compound & space group & case & functional & result \\
\hline
Hg2CdS3 & Cc & - & r²SCAN+rVV10 and r²SCAN & mean electronic permittivity 8.57 \\
Pd3In7 & Im-3m, #229 & - & DFT (r2SCAN) & superconducting temperature at other mu star (0.10) 0.00 K; superconducting temperature at other mu star (0.16) 0.00 K \\
rock-salt HfC & - & Hf 4f core level, reference: hafnium, in space group 194 & DFT (r2SCAN) & binding energy from the Fermi level 14.00 eV; binding energy shift -0.20 eV; initial state part of the shift -0.98 eV; screening part of the shift 0.78 eV \\
YCuZnAs2 & P3m1, #156 & electrons in the conduction band & HSE06 + SOC & highest power factor over relaxation time (300 K) 21 ×10¹⁰ W/(m K² s); highest power factor over relaxation time (600 K) 58 ×10¹⁰ W/(m K² s); highest power factor over relaxation time (900 K) 97 ×10¹⁰ W/(m K² s) \\